First-principles data

At the r²SCAN level, AuCu4InSn2 (Pmm2, No. 25) shows a ρ_calc of 9.235 g/cm^3, a mean nearest-neighbour distance of 2.576 angstrom, a lattice constant a of 4.167 angstrom, a length of lattice vector b of 4.993 angstrom, a unit-cell parameter c of 6.944 angstrom and a mean Sn–neighbor distance (6 nearest neighbors) of 2.673 angstrom.
At the PBEsol level, Cu2RhAl3 (Cmmm) shows a lowest ω_opt(Γ) (< 0 if imaginary) of 69.38 cm⁻¹.